First-principles data

Within HSE06, triclinic VTiO3 in P1, #1 is found to have a computed band gap of 1.12 eV.

Within r2SCAN, cubic InFe4Ta in F-43m, #216 is found to have an unscreened plasma frequency of 2.16 eV, a Fermi-surface rms average of vF of 2.72 ×10⁵ m/s, a λ × ρ0 of 31.6 ×10⁻¹⁶ Ω m² and a spin polarization of the current of 57 %.

Within r²SCAN+rVV10, monoclinic ordered Rb1.5Na0.5AgSb in Pm, #6 is found to have a hole effective mass at 7 degrees from the direction perpendicular to the ab plane of 1.6 mₑ, a hole effective mass along the b axis of 3.0 mₑ and a hole eff. mass (7° from a) of 6.1 mₑ.

Cr2Se2IBr in Pmm2 was studied in r²SCAN+rVV10, where its average Cr Bader charge equals 1.29 e, its average Se Bader charge equals -0.80 e, its average I Bader charge equals -0.41 e and its average Br Bader charge equals -0.56 e.

cubic Pt4AgTe8 in F-43m, #216 was studied in r²SCAN+rVV10, where its volume per atom equals 27.6 Å3/atom.

tau-boride Ni21Sc2B6 was studied in r2SCAN, where its Sc 3d orbital occupancy per atom equals 2.0, its band center ε_3d − EF of occupied Sc states equals -2.68 eV, its Ni 3d orbital occupancy per atom equals 8.8, its band center ε_3d − EF of occupied Ni states equals -2.15 eV, its B 2p orbital occupancy per atom equals 2.8 and its band center ε_2p − EF of occupied B states equals -4.80 eV.

monoclinic NpAcN2I in P2_1/m, #11 was studied in HSE06, where its computed band gap equals 2.26 eV.

monoclinic YNaKCl5 in C2/c, #15 was studied in r²SCAN+rVV10, where its CBM effective mass equals 2.40 mₑ.